Simulation summary

Compound & System & Functional & Remark & Result \\
\hline
amorphous Al2O3 between TaN(001) electrodes & Ta atom (bonded to 1 O at 1.90 Å and 5 N at 2.11 to 2.29 Å; in the electrode's outer plane) in a stack & PBEsol ΔSCF on r²SCAN geometries & atoms' shifts narrowly missed their lab check; one small model of the interface; the stack has a lower, rebuilt form & offset of the solid's Fermi-referenced Ta 4f binding energy from the vacuum-referenced Ta 4f ionization energy of gaseous TaF$_5$ -10.69 eV; Ta 4f BE shift vs. the electrode-interior average 0.65 eV; tantalum 4f binding energy shift excluding final-state screening, measured from the average line inside the electrode 0.44 eV; final-state relaxation contribution to the Ta 4f binding-energy shift with respect to the average line inside the electrode 0.21 eV \\
amorphous SiO2 between TaN(001) electrodes with 4.0 more O per nm² & Ta atom (bonded to 6 N at 1.78 to 2.54 Å; bonded to the added N; in the electrode's outer plane) at interstitial N (2.0 Å into the amorphous SiO2 from the electrode's outer plane) in a stack & PBEsol ΔSCF on r²SCAN geometries & atoms' shifts narrowly missed their lab check; one small model of the interface; atoms move off their sites & offset of the solid's Fermi-referenced Ta 4f binding energy from the vacuum-referenced Ta 4f ionization energy of gaseous TaF$_5$ -11.27 eV; Ta 4f core-level shift (CLS) referenced to the mean binding energy within the electrode in the absence of the defect 0.09 eV; initial-state contribution to the Ta 4f core-level shift relative to the mean line position inside the electrode without the defect -0.30 eV; final-state contribution to the Ta 4f core-level shift relative to the mean line inside the electrode without the defect 0.39 eV \\
TaC(001)/m-HfO$_2$(001)/TaC(001) MIM structure & Ta atom (bonded to 5 C at 2.14 to 2.33 Å; 2.2 Å from the defect's centre; in the electrode's outer plane) at an O vacancy (2.1 Å into the monoclinic HfO2(001) from the electrode's outer plane) in a stack & LAK ΔSCF on r²SCAN geometries & atoms' shifts narrowly missed their lab check; one small model of the interface; the stack has a lower, rebuilt form; atoms move off their sites & offset of the solid's Fermi-referenced Ta 4f binding energy from the vacuum-referenced Ta 4f ionization energy of gaseous TaF$_5$ -12.05 eV; Ta 4f core-level shift (CLS) referenced to the mean binding energy within the electrode in the absence of the defect -0.21 eV \\